optB88-vdW gives W2MoReS8 [P3m1] (-0.8% biaxial strain in the (11-20) plane) a computed energy band gap of 0.00 eV.
RPBE predicts that rhombohedral Li<sub>2</sub>NbBiO<sub>6</sub> [#146] has a computed energy band gap of 1.65 eV.
GW (G0W0@PBEsol) gives w-BN [P63mc] (-1.2% uniaxial strain along [1-100]) a computed energy band gap of 6.64 eV. Measurements on unstrained BN (hexagonal, P63/mmc) find a band gap of 5.8 eV (298 K).
PBE0 gives monoclinic LaYF<sub>6</sub> [#10] a computed energy band gap of 10.05 eV.